Task: estimate the DFT (r2SCAN) result for tetragonal Y₂IrPd in P4/mmm.
Answer: imaginary part of the interband dielectric function at 3 eV 8.9 and imaginary part of the interband dielectric function at 5 eV 11

Q: What does r2SCAN+rVV10 give for monoclinic IrCl₄F₆ in P2₁/c?
A: The relative change in magnetic moment per unit volumetric strain, (dM/M)/(dV/V) is 0.01 and the K is 12.1 GPa.

Task: estimate the r2SCAN+U result for monoclinic Cr₂P₄O₁₃ in P2₁/c.
Answer: E_above_hull 0.0 meV atom⁻¹ and volumetric mass density 3.19 g/cm^3

Q: What does r2SCAN+rVV10 give for monoclinic K₃AgZr₂Se₆ in C2/m?
A: The conduction-band effective mass is 1.20 m_e.